With LAK with a full core hole on r2SCAN geometries, we obtain for an O atom (neighbours Zn at 2.01 Å (which has 4 O), In at 2.11 Å (5 O), In at 2.20 Å (5 O), In at 2.32 Å (4 O); 3.29 Å from the defect) at an O vacancy (charge 0; the missing O was bonded to 3 In; nearest metals In at 1.4 Å, In at 2.1 Å, In at 2.4 Å, In at 3.3 Å and In at 3.3 Å) in a-In-Zn-O (cation ratio In:Zn = 2:1) (spectrum broadened by 1 eV, photon energies calibrated using the experimental ZnO peak) (remark: not checked against measurements; a learned potential made the glass) a peak cross-section of the O K-edge absorption (1st of 2 peaks) of 0.85 Mb and a peak cross-section of the O K-edge absorption (2nd of 2 peaks) of 1.03 Mb.

With HISS + one-dimensional multiphonon theory with HSE06 coupling, we obtain for Cu on La's site in hexagonal La2O3 [P-3m1] (net spin 1 μB at charge -1 and 0 μB at charge -2) (remark: it has rearranged away from the named sites; one vibration describes it poorly; the host also self-traps holes; other routes probably dominate; depends on where the coupling is taken; such values missed their lab check badly, and real capture can be far faster) a direct multiphonon capture cross-section at 300 K (hole capture at charge -2) of 1.8e-18 cm².